Calculated properties

NiV2O6 [P21/c] was studied in r²SCAN+U, where its elastic shear modulus equals 58 GPa and its Young modulus equals 152 GPa. Within DFT-r2SCAN, Hf<sub>3</sub>SiC<sub>2</sub> [P6<sub>3</sub>/mmc] is found to have an elastic shear modulus of 137 GPa and a Young modulus of 332 GPa.